At the MACE-MPA-0 (machine-learned potential) level, Ti₂TaNb₃ (P3m1) shows a formation energy of 0.01 eV per atom.
At the DD-r²SCANH level, Cd3Zn4S7 (R3m) shows a calculated smallest direct gap of 2.802 eV.
According to DFT (PBEsol), Co₇Ag (Fm3̄m) has a density of states within about 0.2 eV of the Fermi level of 1.218 states/eV per atom, a spin polarisation near the Fermi level of -76.35 %, a shear modulus (Hill average) of 97.95 GPa, a Young's modulus (Hill average) of 255.7 GPa, an elastic constant C11 of 290.5 GPa and an elastic constant C12 of 183.4 GPa.
According to WC, infinite-layer SrCuO₂ (P4/mmm) (uniaxially strained by +0.75% along [100]) has a density of states within about 0.2 eV of the Fermi level of 0.178 states/eV per atom and a mean Fermi velocity of 6.793 10⁵ m/s.